First-principles data

Formula, Symmetry, System, Theory, Remark, Result
CaSn4S5, Immm, -, vdW-DF3-opt1, doubtful: it includes the strain energy of another functional's geometry, energy of formation -0.92 eV/atom
LaRu2SiAs, "I4mm, #107", "ε_biax = +1% in the (001) plane, all other strains zero", HSE06, -, lowest optical phonon at the zone centre (negative if imaginary) 115.0 cm⁻¹
CdBePH, "P3m1, #156", -, LDA, -, density of states within about 0.2 eV of the Fermi level 0.175 states/eV per atom; mean Fermi velocity 5.229 10⁵ m/s
Ca4AsSbO, I4mm, -, evGW@r2SCAN, -, calculated band gap 2.63 eV
Ca2C3, "C2/m, #12", -, PBEsol, -, hole mass (harmonic mean over directions) 0.826 m_e; shear modulus (Hill average) 43.33 GPa; Young's modulus (Hill average) 111.3 GPa; Poisson's ratio (Hill average) 0.284; longitudinal speed of sound in a polycrystal 7.274 km/s
Al3BN2P2, "P-4m2, #115", -, PET-OMAD-S+D3(BJ) (machine-learned potential), -, lowest optical phonon at the zone centre (negative if imaginary) 155.8 cm⁻¹; mean lattice thermal conductivity at 300 K 106.7 W/(m K); lattice thermal conductivity across the c axis at 300 K 120.6 W/(m K); lattice thermal conductivity along the c axis at 300 K 79.01 W/(m K); mean lattice thermal conductivity at 300 K with a single isotope of each element 107.7 W/(m K)
Cs2ZnMgI2Br4, I4/mmm, -, DD-r2SCANH, -, calculated band gap 3.52 eV
YSc5N6, "P-3m1, #164", -, HSE06, -, volume 11.8 Å³/atom
La2Cu2GeZn, "P-6m2, #187", -, PET-OMat-S (machine-learned potential), -, lowest optical phonon at the zone centre (negative if imaginary) 50.84 cm⁻¹
PbGeSi6, Amm2, -, PBEsol, -, energy of formation 0.18 eV/atom
Co4CuAgAl2, "Cmmm, #65", -, LDA, -, density of states within about 0.4 eV of the Fermi level 1.336 states/eV per atom; spin polarisation near the Fermi level -65.97 %; largest spin moment on one atom 1.007 μB
Sc4SeTe5, R-3m, -, HSE06, -, calculated smallest direct gap 1.655 eV
SrAgO2, "P4/mmm, #123", -, r2SCAN+D3(BJ)-ATM, -, "resistivity times mean free path, ρλ (in the basal plane) 14.36 10⁻¹⁶ Ω m²; resistivity times mean free path, ρλ (along c) 736.6 10⁻¹⁶ Ω m²"
Ga2Al3As4P, R3m, -, PET-OMat-S (machine-learned potential), -, lowest optical phonon at the zone centre (negative if imaginary) 48.62 cm⁻¹; mean lattice thermal conductivity at 300 K 26.67 W/(m K); lattice thermal conductivity across the c axis at 300 K 32.26 W/(m K); lattice thermal conductivity along the c axis at 300 K 15.48 W/(m K); mean lattice thermal conductivity at 300 K with a single isotope of each element 26.91 W/(m K)
Be5Co, "F-43m, #216", -, PBEsol, -, electron-phonon coupling constant λ 0.405; electrons' mean free path at 300 K 6.031 nm
Zr2VCN, "C2, #5", -, r2SCAN+SOC, -, energy of formation -1.01 eV/atom